[Bi(C₂H₆O₇P₂)(H₂O)₆]+ in aqueous media, dodecahedral, singlet, ligand bound by 2 phosphoryl O, protonated at alcohol O and phosphoryl O ×2; ligand, in any protonation state: 1-hydroxyethane-1,1-diphosphonate
functional: B3LYP-D4/C-PCM with no outer waters
shortest bond length from Bi to the ligand's phosphoryl O: 2.311 Å
longest bond length from Bi to the ligand's phosphoryl O: 2.328 Å
min. Bi–water bond length: 2.507 Å
maximum Bi–O distance to coordinated water: 2.636 Å